Task: estimate the r2SCAN result for Mn_Ti at the coincidence-site interface between C54 TiSi₂(001) and bcc-Ta(110) (most stable site, one solute atom per 1.18 nm², matched at 6:15 surface cells, rotated by 10.7°, Ta strained by 1.6% and 0.2%, with a the shortest axis and c the longest) (remark: an idealized interface, with no sites tried inside the Ta).
Answer: shortest Mn-Si distance from the solute 2.39 Å, shortest Mn-Ta distance from the solute 2.77 Å, shortest Mn-Ti distance from the solute 3.03 Å, Bader charge of solute Mn 0.17 e, local magnetic moment of the Mn solute from Hirshfeld analysis 2.41 μ_B and Voronoi cell volume of the Mn solute 13.9 Å^3